{"formula": "alpha-quartz GeO2", "sg": "P3121", "experiment": "cohesive energy 4.9094 eV per atom (hexagonal, 0 K)", "xc": "AFQMC on cohesion (with the RPA's size correction)", "auxiliary-field QMC cohesive energy E_coh [eV atom⁻¹]": 5.00, "relative correlation contribution to the cohesive energy [%]": 41}
{"formula": "BiScO3", "sg": "R3c", "xc": "AFQMC on cohesion (with the RPA's size correction)", "auxiliary-field QMC cohesive energy E_coh [eV atom⁻¹]": 5.521, "relative correlation contribution to the cohesive energy [%]": 44}